{"compound": "FeAu9Zn2", "space_group": "P4/mmm", "method": "PET-OMat-S (machine-learned potential)", "Hill shear modulus [GPa]": 16.37, "Hill-averaged Young's modulus [GPa]": 47.08, "c11 [GPa]": 138.3, "c12 [GPa]": 120.8, "c13 [GPa]": 119.2, "c33 [GPa]": 138.2}